DFT results

r²SCAN+D4 gives orthorhombic SbBr2F (Ama2, #40) a volume of 28.9 Å3/atom.
r²SCAN+rVV10 gives MoNaCs2Cl6 double perovskite (Fm-3m, #225) a calculated min. direct gap of 2.54 eV.
DFT (r2SCAN) predicts that Zr4AsP3 (P-3m1) has a bulk modulus of 137 GPa.
DFT (r2SCAN) predicts that CsKFe2O4 (C2221) has an E_f of -1.78 eV per atom.
r²SCAN+rVV10 predicts that tetragonal potassium beryllium fluoride (KBe2F5) (I41, #80) has an E_f of -3.43 eV per atom.
hybrid DFT (HSE06) gives LaBiTe3 (R3m) a calculated band gap of 1.36 eV.
DFT (r2SCAN) gives monoclinic MoBr2Cl (C2/c, #15) a density of 4.73 g cm⁻³, an E_compound − E_competing phases of 112 meV per atom and an energy of cohesion of 3.22 eV per atom.
PBEsol+U+V predicts that tetragonal rubidium magnesium iron fluoride (Rb2MgFeF6) (I4/mmm, #139) (element: Fe) has an average linear-response Hubbard U of 6.54 eV, an average metal–ligand intersite Hubbard V from linear response of 1.49 eV and a d character of the VBM (PBEsol+U+V) of 83 %.